Pd3Cu2B [Cmmm] by r2SCAN meta-GGA => interband ε2 (3 eV) 9.1, interband ε2 (5 eV) 5.2